We ran r²SCAN on the (11-20) facet of trigonal BaMgZn₂Ga₂ [P-3m1] (4.4 Å slab) and found that its work function φ is 3.72 eV.
When the (010) facet of orthorhombic La₃Pt₂NiZnSn₂ [Amm2] (12.9 Å slab) is calculated with r2SCAN+rVV10, the work function φ is 2.69 eV.